DFT results

compound & space group & system & theory & remark & result \\
\hline
LuAgSn & P63mc & r2SCAN structure & r2SCAN & - & ρ₀λ product along a (constant mean free path approximation) 50.1 ×10⁻¹⁶ Ω m²; ρ₀λ product along c (constant mean free path approximation) 112 ×10⁻¹⁶ Ω m²; ρ$_{0λ}$ from the directionally averaged conductivity in the constant-mean-free-path approximation 61.4 ×10⁻¹⁶ Ω m² \\
ScFeB$_{4}$ & No. 55 & r²SCAN geometry, c < a < b setting & PBEsol & - & ρ₀λ product along a (constant mean free path approximation) 22.1 ×10⁻¹⁶ Ω m²; ρλ along the b axis at constant λ 20.2 ×10⁻¹⁶ Ω m²; ρ₀λ product along c (constant mean free path approximation) 21.4 ×10⁻¹⁶ Ω m²; ρ$_{0λ}$ from the directionally averaged conductivity in the constant-mean-free-path approximation 21.2 ×10⁻¹⁶ Ω m² \\
Zr$_{2}$CuSi$_{4}$ & No. 63 & r²SCAN geometry, c < a < b setting & LAK & - & ρ₀λ product along a (constant mean free path approximation) 16.9 ×10⁻¹⁶ Ω m²; ρλ along the b axis at constant λ 51.1 ×10⁻¹⁶ Ω m²; ρ₀λ product along c (constant mean free path approximation) 20.5 ×10⁻¹⁶ Ω m²; ρ$_{0λ}$ from the directionally averaged conductivity in the constant-mean-free-path approximation 23.5 ×10⁻¹⁶ Ω m² \\
ScAuSi & No. 187 & cell and coordinates from the r²SCAN meta-GGA & LAK & - & ρ₀λ product along a (constant mean free path approximation) 107 ×10⁻¹⁶ Ω m²; ρ₀λ product along c (constant mean free path approximation) 120 ×10⁻¹⁶ Ω m²; ρ$_{0λ}$ from the directionally averaged conductivity in the constant-mean-free-path approximation 111 ×10⁻¹⁶ Ω m² \\
alpha-CaGe$_{2}$ & - & cell and coordinates from the r²SCAN meta-GGA & HSE06 & - & ρ₀λ product along a (constant mean free path approximation) 108 ×10⁻¹⁶ Ω m²; ρ₀λ product along c (constant mean free path approximation) 132 ×10⁻¹⁶ Ω m²; ρ$_{0λ}$ from the directionally averaged conductivity in the constant-mean-free-path approximation 115 ×10⁻¹⁶ Ω m² \\
hcp Mg & No. 194 & cell and coordinates from the r²SCAN meta-GGA & PBEsol & - & ρ₀λ product along a (constant mean free path approximation) 9.74 ×10⁻¹⁶ Ω m²; ρ₀λ product along c (constant mean free path approximation) 8.87 ×10⁻¹⁶ Ω m²; ρ$_{0λ}$ from the directionally averaged conductivity in the constant-mean-free-path approximation 9.43 ×10⁻¹⁶ Ω m² \\
V$_{2}$AlC MAX phase & - & - & r2SCAN+SOC & not checked against measurements & ρ₀λ product along a (constant mean free path approximation) 8.83 ×10⁻¹⁶ Ω m²; ρ₀λ product along c (constant mean free path approximation) 31.9 ×10⁻¹⁶ Ω m²; orientation-averaged ρ₀λ figure of merit in the constant-mean-free-path approximation 11.6 ×10⁻¹⁶ Ω m² \\
SrMg$_{2}$Pd & No. 63 & DFT-r2SCAN optimised structure, a$_{0}$ < c$_{0}$ < b$_{0}$ & r2SCAN & - & ρ₀λ product along a (constant mean free path approximation) 15.1 ×10⁻¹⁶ Ω m²; ρλ along the b axis at constant λ 25.6 ×10⁻¹⁶ Ω m²; ρ₀λ product along c (constant mean free path approximation) 11.7 ×10⁻¹⁶ Ω m²; ρ$_{0λ}$ from the directionally averaged conductivity in the constant-mean-free-path approximation 15.7 ×10⁻¹⁶ Ω m² \\
AgAuCd$_{2}$ & No. 225 & cell and coordinates from the r²SCAN meta-GGA & HSE06 & the lattice has imaginary phonons at 295 K in one or more functionals & ρλ at constant λ 9.59 ×10⁻¹⁶ Ω m² \\
δ-Ni$_{3}$Sb & - & with lattice parameters ordered a < b & r2SCAN & not checked against measurements & ρ₀λ product along a (constant mean free path approximation) 6.82 ×10⁻¹⁶ Ω m²; ρλ along the b axis at constant λ 11.4 ×10⁻¹⁶ Ω m²; ρ₀λ product along c (constant mean free path approximation) 8.75 ×10⁻¹⁶ Ω m²; orientation-averaged ρ₀λ figure of merit in the constant-mean-free-path approximation 8.61 ×10⁻¹⁶ Ω m² \\
Li2Pd & P6/mmm & - & RPBE & not checked against measurements; the phonons aren't converged; the lattice has imaginary phonons at 295 K in one or more functionals & ρ₀λ product along a (constant mean free path approximation) 21.0 ×10⁻¹⁶ Ω m²; ρ₀λ product along c (constant mean free path approximation) 7.70 ×10⁻¹⁶ Ω m²; orientation-averaged ρ₀λ figure of merit in the constant-mean-free-path approximation 13.3 ×10⁻¹⁶ Ω m² \\
Zr$_{5}$NiSb$_{3}$ & No. 193 & cell and coordinates from the r²SCAN meta-GGA & PBEsol & - & ρ₀λ product along a (constant mean free path approximation) 37.2 ×10⁻¹⁶ Ω m²; ρ₀λ product along c (constant mean free path approximation) 8.42 ×10⁻¹⁶ Ω m²; ρ$_{0λ}$ from the directionally averaged conductivity in the constant-mean-free-path approximation 17.4 ×10⁻¹⁶ Ω m² \\
C15 SrPt$_{2}$ & - & cell and coordinates from the r²SCAN meta-GGA & r2SCAN & - & ρλ at constant λ 12.6 ×10⁻¹⁶ Ω m² \\
HfSn & No. 198 & cell and coordinates from the r²SCAN meta-GGA & LAK & the lattice has imaginary phonons at 295 K in one or more functionals & ρλ at constant λ 15.2 ×10⁻¹⁶ Ω m² \\
Mo & - & cell and coordinates from the r²SCAN meta-GGA & PBEsol & - & ρλ at constant λ 6.03 ×10⁻¹⁶ Ω m² \\
TaPt$_{3}$ & No. 59 & DFT-r2SCAN optimised structure, a$_{0}$ < c$_{0}$ < b$_{0}$ & LAK & - & ρ₀λ product along a (constant mean free path approximation) 12.9 ×10⁻¹⁶ Ω m²; ρλ along the b axis at constant λ 13.2 ×10⁻¹⁶ Ω m²; ρ₀λ product along c (constant mean free path approximation) 29.9 ×10⁻¹⁶ Ω m²; ρ$_{0λ}$ from the directionally averaged conductivity in the constant-mean-free-path approximation 16.1 ×10⁻¹⁶ Ω m² \\